DFT results

r2SCAN+rVV10 run on I4/mmm WSi2(001) on I4/mmm La2O2Te(101), fit 2 (remark: this method failed a lab check: work of separation) finished: work of separation = 0.776 J/m²
r2SCAN+rVV10 run on L21 Co2FeGa(100) grown on tetragonal Sr2Nb5O9(001) finished: work of separation = 3.35 J/m², shortest distance across = 1.96 Å, contact potential = 1.32 eV
r2SCAN+rVV10 run on orthorhombic NbB(001) grown on tetragonal Sn(101) finished: work of separation = 2.57 J/m², shortest distance across = 2.27 Å, contact potential = -0.652 eV
r2SCAN+rVV10 run on orthorhombic TiGe2(010) grown on hexagonal Hf2S(0001) finished: work of separation = 3.48 J/m², shortest distance across = 2.61 Å, contact potential = 0.179 eV
r2SCAN+rVV10 run on AlB2-type YbSi2(11-20) grown on α-Mg3Sb2(10-11) (remark: this method failed a lab check: work of separation) finished: work of separation = 0.762 J/m²
r2SCAN+rVV10 run on tetragonal CdZnTe2(100) [zincblende (110)] grown on trigonal BaMg2P2(10-11) finished: work of separation = 0.541 J/m², shortest distance across = 2.70 Å, interface dipole = 1.92 eV
r2SCAN+rVV10 run on orthorhombic Bi2SiO5(100) grown on hexagonal CuScO2(11-20) finished: work of separation = 1.46 J/m², shortest distance across = 2.17 Å, interface dipole = 1.66 eV
r2SCAN+rVV10 run on tetragonal zirconia-type ZrO2(001)–Nb(110) interface (remark: this method failed a lab check: a work of adhesion's change between two substrates) finished: work of separation = 2.57 J/m², work of adhesion (at most twice the metal's surface energy) = 2.57 J/m², contact angle = 87.9 degrees
r2SCAN+rVV10 run on orthorhombic Sr2Nb2O7(010) grown on cubic Si(100) finished: work of separation = 0.975 J/m², shortest distance across = 1.67 Å, interface dipole = -1.35 eV
r2SCAN+rVV10 run on TaN(10-10) [P-62m] grown on cubic MgAl2O4(111) (remark: this method failed a lab check: work of separation) finished: work of separation = 4.20 J/m²
r2SCAN+rVV10 run on hexagonal TaB2(10-11) grown on MAX-phase Ti2AlN(0001) finished: work of separation = 5.02 J/m², shortest distance across = 2.26 Å, contact potential = -0.375 eV
r2SCAN+rVV10 run on trigonal TiSe2(0001) grown on rhombohedral Sb2TeSe2(0001) (remark: this method failed a lab check: work of separation) finished: work of separation = 0.306 J/m²
r2SCAN+rVV10 run on AlB2-type YSi2(11-20) grown on trigonal BiPO4(0001) (remark: this method failed a lab check: work of separation) finished: work of separation = 1.19 J/m²
r2SCAN+rVV10 run on fcc Pt(111) grown on trigonal Hf2N2S(0001), fit 2 (remark: this method failed a lab check: work of separation) finished: work of separation = 2.32 J/m²
r2SCAN+rVV10 run on orthorhombic ZrSi(010) grown on cubic ZrO2(111), fit 2 (remark: this method failed a lab check: work of separation) finished: work of separation = 0.782 J/m²
r2SCAN+rVV10 run on tetragonal Sn(101) grown on β′-TaRu(110) finished: work of separation = 3.03 J/m², shortest distance across = 2.78 Å, contact potential = -0.533 eV
r2SCAN+rVV10 run on fcc Au(100) grown on cubic VN(100) finished: work of separation = 1.49 J/m², shortest distance across = 2.76 Å, contact potential = 1.36 eV
r2SCAN+rVV10 run on orthorhombic TiSi(210) grown on orthorhombic Si2N2O(110) (remark: this method failed a lab check: work of separation) finished: work of separation = 2.05 J/m²
r2SCAN+rVV10 run on Fm-3m KF(100) on Fm-3m LiBr(100), fit 2 finished: work of separation = 0.270 J/m², shortest distance across = 1.78 Å, interface dipole = -1.32 eV
r2SCAN+rVV10 run on tetragonal FePt(001) grown on tetragonal BaWO4(001) (remark: this method failed a lab check: work of separation) finished: work of separation = 1.09 J/m²
r2SCAN+rVV10 run on R-3 La4Ti3O12(10-14) on F-43m AlAs(100) finished: work of separation = 1.95 J/m², shortest distance across = 1.73 Å, interface dipole = -2.68 eV
r2SCAN+rVV10 run on Fm-3m ErAs(100) on Pnma Sb2Se3(101), fit 3 (remark: this method failed a lab check: work of separation) finished: work of separation = 0.599 J/m²
r2SCAN+rVV10 run on tetragonal Ag2BaGeS4(001) grown on tetragonal SrO2(001) finished: work of separation = 0.437 J/m², shortest distance across = 2.58 Å, interface dipole = 0.735 eV
r2SCAN+rVV10 run on Ia-3 AgSbF6(110) on Fd-3m Si(110) finished: work of separation = 1.77 J/m², shortest distance across = 1.62 Å, interface dipole = 2.26 eV
r2SCAN+rVV10 run on tetragonal AgAlSe2(101) grown on hexagonal WSe2(0001) finished: work of separation = 0.267 J/m², shortest distance across = 3.02 Å, interface dipole = 0.244 eV
r2SCAN+rVV10 run on cubic LaRh2(110) grown on orthorhombic Ti3B4(001) finished: work of separation = 4.13 J/m², shortest distance across = 2.23 Å, contact potential = 0.0130 eV
r2SCAN+rVV10 run on bcc V(110) grown on cuprite Cu2O(110) (remark: this method failed a lab check: work of separation) finished: work of separation = 4.54 J/m²
r2SCAN+rVV10 run on bcc Li(100) grown on MAX-phase V2GaC(0001) finished: work of separation = 2.16 J/m², shortest distance across = 2.54 Å, contact potential = -1.30 eV
r2SCAN+rVV10 run on Fm-3m BaSe(100) on F-43m ZnTe(110) finished: work of separation = 0.296 J/m², shortest distance across = 2.47 Å, interface dipole = -1.31 eV
r2SCAN+rVV10 run on hexagonal ScB2(10-11) grown on orthorhombic Si2CN4(100) (remark: this method failed a lab check: work of separation) finished: work of separation = 2.12 J/m²
r2SCAN+rVV10 run on orthorhombic Pd3S(001) grown on cubic HfW2(110) finished: work of separation = 5.08 J/m², shortest distance across = 2.39 Å, contact potential = 0.890 eV
r2SCAN+rVV10 run on 4H SiC(11-20) on Pnma Sr2Ge(100) finished: work of separation = 1.16 J/m², shortest distance across = 2.46 Å, interface dipole = 2.91 eV